Computed values

* a free-standing (001) film of 6 cation layers cut from polar orthorhombic (Pca21) ZrO2, polar axis c, 1×2 cell, with 2 × (OH⁻ added on the positive face and H⁺ added on the negative face), doped with 1 Y for Zr and 1 interstitial H per 53 Å² cell, dopants in the outermost cation layer at the polarization's negative face: LDA on r2SCAN+rVV10 geometries (remark: the same calculation in r2SCAN+rVV10 missed its lab check) segregation energy from the film's middle (negative if favorable) -1.291 eV per Y